DFT results

Bi-site Si in BiO3Y [R3c] (on 1 of 6 sublattice sites) was studied in HSE06 hybrid DFT, where its lattice constant a equals 6.135 angstrom, its cell parameter along the c axis equals 15.87 angstrom, its average distance from the dopant site to its 6 nearest neighbors equals 2.427 angstrom and its relative change in volume per atom equals 7.302 %.
Within r2SCAN meta-GGA, Ba2PdSr [Immm] is found to have a lattice constant a of 4.632 angstrom, a b-axis length of 6.156 angstrom and a cell parameter along the c axis of 13.73 angstrom.
Within r2SCAN meta-GGA, AuF4Sr [I4/mcm] is found to have a lattice constant a of 5.841 angstrom and a cell parameter along the c axis of 11.17 angstrom.
Cd-site In in zinc-blende cadmium selenide (on 1 of 16 sublattice sites) was studied in DFT (PBEsol), where its lattice constant a equals 6.112 angstrom, its average distance from the dopant site to its 4 nearest neighbors equals 2.698 angstrom and its relative change in volume per atom equals 1.103 %.